DFT results

When RbSm₂CuS₄ (Cmcm, #63) is calculated with r2SCAN, the vibrational contribution to the free energy at 50 K is 30 meV atom⁻¹, the vibrational contribution to the free energy at 100 K is 26 meV atom⁻¹, the vibrational contribution to the free energy at 200 K is 5 meV atom⁻¹, the vibrational contribution to the free energy at 298 K is -26 meV atom⁻¹, the vibrational contribution to the free energy at 600 K is -164 meV atom⁻¹ and the vibrational contribution to the free energy at 1000 K is -407 meV atom⁻¹. We ran r²SCAN+U on CaFeSn(PO₄)₃ (R3c, #161) and found that its vibrational contribution to the free energy at 50 K is 90 meV atom⁻¹, its vibrational contribution to the free energy at 100 K is 88 meV atom⁻¹, its vibrational contribution to the free energy at 200 K is 80 meV atom⁻¹, its vibrational contribution to the free energy at 298 K is 65 meV atom⁻¹, its vibrational contribution to the free energy at 600 K is -11 meV atom⁻¹ and its vibrational contribution to the free energy at 1000 K is -164 meV atom⁻¹. We ran r2SCAN on Rb₂NbF₆ (P3̄m1, #164) and found that its vibrational contribution to the free energy at 50 K is 38 meV atom⁻¹, its vibrational contribution to the free energy at 100 K is 34 meV atom⁻¹, its vibrational contribution to the free energy at 200 K is 14 meV atom⁻¹, its vibrational contribution to the free energy at 298 K is -16 meV atom⁻¹, its vibrational contribution to the free energy at 600 K is -149 meV atom⁻¹ and its vibrational contribution to the free energy at 1000 K is -383 meV atom⁻¹. When Ba₂MgBiAs (Cmc2₁, #36) is calculated with r²SCAN+rVV10, the vibrational contribution to the free energy at 50 K is 19 meV atom⁻¹, the vibrational contribution to the free energy at 100 K is 12 meV atom⁻¹, the vibrational contribution to the free energy at 200 K is -17 meV atom⁻¹, the vibrational contribution to the free energy at 298 K is -57 meV atom⁻¹, the vibrational contribution to the free energy at 600 K is -225 meV atom⁻¹ and the vibrational contribution to the free energy at 1000 K is -507 meV atom⁻¹.